compound  space group  case  method  remark  largest spin moment on one atom [μB]
Ba$_{2}$RuAlO$_{6}$  R$\bar{3}$m, rhombohedral  -  SOGGA  not the ground state  1.836
NdSBr  P2$_{1}$/c, monoclinic  (010) slab, 10.5 Å thick  PBEsol  -  3.078